Q: What does binary-encounter-Bethe (BEB) theory on Hartree-Fock orbitals with an ωB97M-V threshold give for gaseous ReOF3 (name: trifluorooxorhenium) (remark: not checked against measurements; Hartree-Fock's electronic state may differ from DFT's)?
A: The total electron ionization cross section at 12 eV is 0.0546 Å², the total electron ionization cross section at 15 eV is 0.196 Å², the total electron ionization cross section at 20 eV is 0.861 Å², the total electron ionization cross section at 30 eV is 3.23 Å², the total electron ionization cross section at 50 eV is 5.84 Å² and the total electron ionization cross section at 70 eV is 6.98 Å².